Within PBE, Be$_4$Co$_3$B$_3$ (P6$_3$mc) is found to have an E$_{form}$ of -0.28 eV atom⁻¹.
Within r2SCAN+U, CrMn$_2$Cl$_6$ (C2/m) is found to have an E$_{form}$ of -1.53 eV atom⁻¹.
Within r²SCAN, NiAs-type MoN (P63/mmc) is found to have an E$_{form}$ of -0.48 eV atom⁻¹. Experimentally, MoN (phase not stated) has a formation enthalpy of -70 kJ/mol.
ZnMnFe2S4 (I-42m) was studied in r²SCAN, where its E$_{form}$ equals -0.75 eV atom⁻¹.
Ba$_4$NI$_4$F (Pban) was studied in r2SCAN+rVV10, where its E$_{form}$ equals -2.17 eV atom⁻¹.
PmMg15Pb8 (F-43m) was studied in r²SCAN, where its E$_{form}$ equals -0.18 eV atom⁻¹.
Within r2SCAN+rVV10, Sc$_2$GeF$_8$ (Pm) is found to have an E$_{form}$ of -3.68 eV atom⁻¹.
Within PBE, Mn$_3$K$_2$S$_4$ (P2/c) is found to have an E$_{form}$ of -0.94 eV atom⁻¹.
Within r²SCAN, Pb$_3$Lu$_3$Gd$_2$ (P6$_3$/mcm) is found to have an E$_{form}$ of -0.61 eV atom⁻¹.
Within HSEsol, SrAuAs (P63/mmc) is found to have an E$_{form}$ of -1.02 eV atom⁻¹.
Within r2SCAN+rVV10, WF$_3$ (P6$_3$/mcm) (without spin polarization) is found to have an E$_{form}$ of -1.83 eV atom⁻¹.
Within HSE06, CuNaS (Cmme) is found to have an E$_{form}$ of -0.73 eV atom⁻¹.